Computed values

According to HSE, a Ni substitutional on Ti in antiferrodistortive SrTiO$_{3}$ (charge -1, spin 1/2, about C1 symmetry, nucleus: Ni with 6 O at 1.90 to 2.06 Å, part of the defect and with the most spin) (remark: transition-metal guests' couplings missed their lab check; much of the isotropic part may be the PAW potential's error; some of the distortion may be the host's own; the orbital term is left out, and may be large) has a ⁶¹Ni principal hyperfine coupling constant of smallest magnitude of -93.8 MHz, an intermediate-magnitude principal value of the ⁶¹Ni hyperfine tensor of 117 MHz, a largest-magnitude principal value of the ⁶¹Ni hyperfine tensor of 128 MHz and a core spin-polarization part of the ⁶¹Ni Fermi contact interaction of 94.4 MHz.